Calculated properties

Task: estimate the r²SCAN result for In1 Ni1 Y2 (P4/mmm, No. 123) (remark: doubtful).
Answer: phonon-induced electrical resistivity in the c direction at room temperature 30.77 μΩ-cm